First-principles data

Within LDA, AlIn3As4 in P-43m (on the lattice of AlGa3As4) is found to have a lowest optical phonon at the zone centre (negative if imaginary) of -32.14 cm⁻¹.